Simulation summary

Task: estimate the r2SCAN+rVV10 result for PdPtBi4 [P4/mmm].
Answer: free-carrier plasma frequency 5.61 eV, √⟨v_F²⟩ 9.44 ×10⁵ m/s, electrical resistivity times electron MFP 15.6 ×10⁻¹⁶ Ω m², smallest principal plasma frequency 5.47 eV, max. plasma freq. 5.67 eV and ρλ along the most favorable axis 15.5 ×10⁻¹⁶ Ω m²

Q: What does r²SCAN give for HfTi2Al [Cmcm]?
A: The free-carrier plasma frequency is 1.48 eV, the √⟨v_F²⟩ is 2.26 ×10⁵ m/s, the electrical resistivity times electron MFP is 56.0 ×10⁻¹⁶ Ω m², the smallest principal plasma frequency is 1.33 eV, the max. plasma freq. is 1.65 eV and the ρλ along the most favorable axis is 44.3 ×10⁻¹⁶ Ω m².

Q: What does r²SCAN give for Hf$_2$O [Pnnm, no. 58]?
A: The free-carrier plasma frequency is 3.16 eV, the √⟨v_F²⟩ is 4.94 ×10⁵ m/s, the electrical resistivity times electron MFP is 25.5 ×10⁻¹⁶ Ω m², the smallest principal plasma frequency is 2.47 eV, the max. plasma freq. is 3.69 eV and the ρλ along the most favorable axis is 19.4 ×10⁻¹⁶ Ω m².

Task: estimate the r²SCAN result for La$_3$Ag$_2$Sn [Cmmm, no. 65].
Answer: free-carrier plasma frequency 3.29 eV, √⟨v_F²⟩ 3.81 ×10⁵ m/s, electrical resistivity times electron MFP 19.1 ×10⁻¹⁶ Ω m², smallest principal plasma frequency 3.02 eV, max. plasma freq. 3.72 eV and ρλ along the most favorable axis 15.4 ×10⁻¹⁶ Ω m²

Q: What does r2SCAN+U give for Cu$_3$ZnFe$_4$O$_{12}$ [Im-3, no. 204]?
A: The free-carrier plasma frequency is 0.99 eV, the √⟨v_F²⟩ is 2.22 ×10⁵ m/s, the electrical resistivity times electron MFP is 113 ×10⁻¹⁶ Ω m² and the transport spin polarization P$_t$ is 100 %.

Task: estimate the r²SCAN result for ScHfAl [P6$_3$/mmc, no. 194].
Answer: free-carrier plasma frequency 2.51 eV, √⟨v_F²⟩ 2.31 ×10⁵ m/s, electrical resistivity times electron MFP 19.5 ×10⁻¹⁶ Ω m², smallest principal plasma frequency 2.30 eV, max. plasma freq. 2.88 eV and ρλ along the most favorable axis 15.3 ×10⁻¹⁶ Ω m²

Q: What does r2SCAN+U give for FeIrO$_4$ [P2/c, no. 13]?
A: The free-carrier plasma frequency is 1.65 eV, the √⟨v_F²⟩ is 1.73 ×10⁵ m/s, the electrical resistivity times electron MFP is 35.0 ×10⁻¹⁶ Ω m², the smallest principal plasma frequency is 1.30 eV, the max. plasma freq. is 2.04 eV and the ρλ along the most favorable axis is 23.7 ×10⁻¹⁶ Ω m².

Task: estimate the r²SCAN result for La$_3$Ag$_2$Au$_4$ [C2/m, no. 12].
Answer: free-carrier plasma frequency 4.20 eV, √⟨v_F²⟩ 4.70 ×10⁵ m/s, electrical resistivity times electron MFP 14.2 ×10⁻¹⁶ Ω m², smallest principal plasma frequency 3.57 eV, max. plasma freq. 4.58 eV and ρλ along the most favorable axis 12.1 ×10⁻¹⁶ Ω m²

Q: What does r²SCAN give for Ca$_2$Au$_7$Zn [P-4m2, no. 115]?
A: The free-carrier plasma frequency is 4.84 eV, the √⟨v_F²⟩ is 6.97 ×10⁵ m/s, the electrical resistivity times electron MFP is 15.9 ×10⁻¹⁶ Ω m², the smallest principal plasma frequency is 4.59 eV, the max. plasma freq. is 5.31 eV and the ρλ along the most favorable axis is 13.1 ×10⁻¹⁶ Ω m².

Q: What does r²SCAN give for CaYMg$_2$ [Fm-3m, no. 225]?
A: The free-carrier plasma frequency is 4.43 eV, the √⟨v_F²⟩ is 5.41 ×10⁵ m/s and the electrical resistivity times electron MFP is 14.3 ×10⁻¹⁶ Ω m².

Task: estimate the r²SCAN result for MnRh$_2$Ir [I4/mmm, no. 139].
Answer: free-carrier plasma frequency 4.45 eV, √⟨v_F²⟩ 3.54 ×10⁵ m/s, electrical resistivity times electron MFP 10.8 ×10⁻¹⁶ Ω m², smallest principal plasma frequency 2.17 eV, max. plasma freq. 5.23 eV and ρλ along the most favorable axis 8.20 ×10⁻¹⁶ Ω m²

Task: estimate the r2SCAN+rVV10 result for TiNb$_2$S$_6$ [C2/m, no. 12].
Answer: free-carrier plasma frequency 3.64 eV, √⟨v_F²⟩ 4.51 ×10⁵ m/s, electrical resistivity times electron MFP 17.4 ×10⁻¹⁶ Ω m², smallest principal plasma frequency 1.48 eV, max. plasma freq. 4.55 eV and ρλ along the most favorable axis 11.0 ×10⁻¹⁶ Ω m²

Q: What does r²SCAN give for Ti$_2$RhGa [P4/mmm, no. 123]?
A: The free-carrier plasma frequency is 4.90 eV, the √⟨v_F²⟩ is 4.12 ×10⁵ m/s, the electrical resistivity times electron MFP is 8.97 ×10⁻¹⁶ Ω m², the smallest principal plasma frequency is 4.79 eV, the max. plasma freq. is 4.95 eV and the ρλ along the most favorable axis is 8.64 ×10⁻¹⁶ Ω m².

Q: What does r²SCAN give for Zn$_2$InGa$_2$ [P4/mbm, no. 127]?
A: The free-carrier plasma frequency is 9.97 eV, the √⟨v_F²⟩ is 13.6 ×10⁵ m/s, the electrical resistivity times electron MFP is 6.97 ×10⁻¹⁶ Ω m², the smallest principal plasma frequency is 9.53 eV, the max. plasma freq. is 10.81 eV and the ρλ along the most favorable axis is 6.14 ×10⁻¹⁶ Ω m².

Task: estimate the r²SCAN result for ScNi$_2$P$_2$ [P4/nmm, no. 129].
Answer: free-carrier plasma frequency 3.86 eV, √⟨v_F²⟩ 4.78 ×10⁵ m/s, electrical resistivity times electron MFP 16.5 ×10⁻¹⁶ Ω m², smallest principal plasma frequency 3.15 eV, max. plasma freq. 4.17 eV and ρλ along the most favorable axis 13.8 ×10⁻¹⁶ Ω m²

Q: What does r2SCAN+rVV10 give for niobium disulphide [R-3m, no. 166]?
A: The free-carrier plasma frequency is 4.36 eV, the √⟨v_F²⟩ is 4.71 ×10⁵ m/s, the electrical resistivity times electron MFP is 13.0 ×10⁻¹⁶ Ω m², the smallest principal plasma frequency is 1.32 eV, the max. plasma freq. is 5.26 eV and the ρλ along the most favorable axis is 9.01 ×10⁻¹⁶ Ω m².